Calculated properties

With HSE06 hybrid DFT, we obtain for Si on As's site next to a vacancy of Ga in zinc-blende GaAs (F-43m) (charge -1, spin 1/2, about Cs symmetry, nucleus: As with 3 Ga at 2.46 Å, with the most spin) (remark: this charge is never the stable one; the isotropic part lacks core polarization; in a test radical the isotropic part was over 25% off the all-electron value) an isotropic ⁷⁵As hyperfine coupling a of 310 MHz and an axial ⁷⁵As hyperfine coupling b (A∥ = a + 2b) of 193 MHz.